r2SCAN+rVV10 predicts that P63/mmc V2AlC(0001) on Pbca PdSe2(001) has a shortest nearest-neighbour distance across the interface of 2.41 Å and an interface dipole (ID) of 0.217 eV.